Computed values

Calculations on the transition state of the gas-phase ligand exchange SnCl2 + SiF4 → SnClF + SiClF3 (singlet path, step 1 of 2) with ωB97X-D3(BJ) yield a Si–Cl separation for the bond created by the reaction of 2.30 Å and a Si–Cl Mayer BO (bond made in the reaction) of 0.70.
With ωB97X-D3(BJ), we obtain for the homogeneous gas-phase protolytic reaction between SiHCl3 and (CH3)3CNH2 producing SiHCl2NHC(CH3)3 and HCl a first reactant's reacting Si–Cl bond length of 2.03 Å, a MBO of the reacting Si–Cl bond in reactant 1 of 1.22, a q_Hirshfeld(Si) in the first reactant of 0.35 e, a R_H–N (reacting bond in reactant 2) of 1.02 Å and a H-N Mayer BO (reacting bond, reactant 2) of 0.99.
With ωB97X-D3(BJ), we obtain for the gas-phase addition MoO2Cl2 + SiCl(CH3)3 → MoO(Si(CH3)3(O))Cl3 a separation in the product of the silicon and chlorine atoms whose bond was cleaved of 3.71 Å, a Mayer bond index for the cleaved Si-Cl bond in the product of 0.00, a d(Mo–Cl) of the new bond in the product of 2.31 Å, a MBO of the newly formed Mo–Cl bond in the product of 1.01, a d(Si–O) of the new bond in the product of 1.71 Å and a MBO of the newly formed Si–O bond in the product of 0.83.
Calculations on the gas-phase ligand-exchange TS for RuCl4 + SiH2Cl2 → RuHCl3 + SiHCl3 (singlet path) with ωB97X-D3(BJ) yield a d(Si–Cl) of the forming bond of 2.19 Å and a Mayer bond order of the developing silicon–chlorine bond of 0.77.
Calculations on the gas-phase ligand-exchange TS for VOCl3 + SiH2I2 → VOCl2I + SiH2ClI (singlet path) with ωB97X-D3(BJ) yield a d(Si–Cl) of the forming bond of 2.27 Å and a Mayer bond order of the developing silicon–chlorine bond of 0.71.
Calculations on the transition state of the gas-phase protolysis SiCl4 + CH3C(O)OH → SiCl3OC(CH3)(O) + HCl (singlet path) with ωB97X-D3(BJ) yield a length of the Si-Cl bond being cleaved of 2.56 Å, a Si–Cl Mayer BO (bond being broken) of 0.51, a length of the H-O bond being cleaved of 1.15 Å, a H–O Mayer BO (bond being broken) of 0.54, a d(Si–O) of the forming bond of 1.72 Å and a Mayer bond order of the developing silicon–oxygen bond of 0.90.
Calculations on the post-reaction complex for the gas-phase ligand metathesis AlH2Cl + SiH4 → AlH3 + SiH3Cl (singlet) with ωB97X-D3(BJ) yield a Si–Cl separation for the bond created by the reaction of 2.10 Å and a Si–Cl Mayer BO (bond made in the reaction) of 0.95.
Calculations on the vapor-phase conversion of Ru(CH2CHCHCH2)(CO)2 into Ru(CH2CHCHCH2)(SiH2Cl)Cl(CO)2 via SiH2Cl2 oxidative addition with ωB97X-D3(BJ) yield a separation in the product of the silicon and chlorine atoms whose bond was cleaved of 2.84 Å, a Mayer bond index for the cleaved Si-Cl bond in the product of 0.12 and a MBO of the newly formed Ru–Si bond in the product of 0.84.